Computed values

According to PBEsol+DMFT, D022 Al3V (I4/mmm, tetragonal) has a largest screened d-shell local moment in the paramagnetic phase of 0.157 μB and a largest unscreened (instantaneous) d-shell local moment of 1.845 μB.
According to PBEsol+DMFT, tetragonal Pt14FeTa (P4/mmm, tetragonal) has a largest screened d-shell local moment in the paramagnetic phase of 2.684 μB and a largest unscreened (instantaneous) d-shell local moment of 2.833 μB.
According to PBEsol+DMFT, tetragonal Co3Mo (I4/mmm, tetragonal) has a largest screened d-shell local moment in the paramagnetic phase of 0.508 μB and a largest unscreened (instantaneous) d-shell local moment of 1.764 μB.
According to PBEsol+DMFT, monoclinic VNb2S6 (Cm, monoclinic) has a largest screened d-shell local moment in the paramagnetic phase of 0.923 μB, a largest unscreened (instantaneous) d-shell local moment of 1.951 μB and a quasiparticle mass enhancement of 1.569.
According to PBEsol+DMFT, a (11-20)-oriented trigonal Cu3NiCo2 surface (P3m1, trigonal) (3.7-Å-thick slab) has a largest screened d-shell local moment in the paramagnetic phase of 1.573 μB, a largest unscreened (instantaneous) d-shell local moment of 1.843 μB and a quasiparticle mass enhancement of 5.241.
At the PBEsol+DMFT level, tetragonal InRh2Hf2 (P4/mbm, tetragonal) shows a largest screened d-shell local moment in the paramagnetic phase of 0.022 μB, a largest unscreened (instantaneous) d-shell local moment of 1.209 μB and a quasiparticle mass enhancement of 1.036.
At the PBEsol+DMFT level, Co replacing Li (CoLi) in ferroelectric TaLiO3 (R3c, rhombohedral) (on 1 of 8 sublattice sites) shows a largest screened d-shell local moment in the paramagnetic phase of 1.915 μB and a largest unscreened (instantaneous) d-shell local moment of 1.974 μB.
At the PBEsol+DMFT level, a neutral La monovacancy (VLa) in trigonal Sn2Al3CoLa3 (P31m, trigonal) (simulation box of 27 atoms) shows a largest screened d-shell local moment in the paramagnetic phase of 0.376 μB and a largest unscreened (instantaneous) d-shell local moment of 1.491 μB.
At the PBEsol+DMFT level, tetragonal PdPt14Mn (P4/mmm, tetragonal) shows a largest screened d-shell local moment in the paramagnetic phase of 3.669 μB and a largest unscreened (instantaneous) d-shell local moment of 3.781 μB.
At the PBEsol+DMFT level, RbMgMnCl6 (C2) shows a largest screened d-shell local moment in the paramagnetic phase of 4.066 μB and a largest unscreened (instantaneous) d-shell local moment of 4.150 μB.
At the PBEsol+DMFT level, monoclinic MnSc2S4 (C2/m, monoclinic) shows a largest screened d-shell local moment in the paramagnetic phase of 4.721 μB and a largest unscreened (instantaneous) d-shell local moment of 4.751 μB.
At the PBEsol+DMFT level, tetragonal Ru2VSi (P42/mmc, tetragonal) shows a largest screened d-shell local moment in the paramagnetic phase of 0.533 μB, a largest unscreened (instantaneous) d-shell local moment of 1.899 μB and a quasiparticle mass enhancement of 1.430.
According to PBEsol+DMFT, K substituting for Sr (next to 5 F and 4 O) in Sr2MnO3F (P4/nmm) (12.5% K) (remark: not the ground state) has a largest screened d-shell local moment in the paramagnetic phase of 3.849 μB and a largest unscreened (instantaneous) d-shell local moment of 3.936 μB.
According to PBEsol+DMFT, a (110) film of V3W6Cr2 (about 8 Å thick (on the ordered crystal's own axes), with Mo for the outermost Cr) has a largest screened d-shell local moment in the paramagnetic phase of 0.299 μB, a largest unscreened (instantaneous) d-shell local moment of 1.951 μB and a quasiparticle mass enhancement of 1.137.
At the PBEsol+DMFT level, VCuZn6 (P4/mmm) shows a largest screened d-shell local moment in the paramagnetic phase of 1.455 μB and a largest unscreened (instantaneous) d-shell local moment of 2.441 μB.
According to PBEsol+DMFT, orthorhombic Pt2Co2LaSi (Cmmm, orthorhombic) has a largest screened d-shell local moment in the paramagnetic phase of 0.575 μB, a largest unscreened (instantaneous) d-shell local moment of 1.488 μB and a quasiparticle mass enhancement of 1.905.